First-principles data

With PET-MAD-S 1.6 (machine-learned potential), we obtain for the (001) surface of Ti5NbRu6 (Immm) (6.5 Å film) a surface energy of 2.8 J/m2. With PET-OMAD-S (machine-learned potential), we obtain for the (110) surface of MgHg2SSe2 (Cmc21) (12.6 Å film) a surface energy of 0.3 J/m2. Calculations on the (111) facet of GaRh3 (Pm-3m) (slab thickness = 8.8 Å) with HSE06 (remark: doubtful: it includes the strain energy of another functional's geometry) yield a surface energy of 1.6 J/m2. With MACE-MPA-0 (machine-learned potential), we obtain for the (100) facet of Al8Mo2W (C2/m) (slab thickness = 4.5 Å) a surface energy of 2.0 J/m2.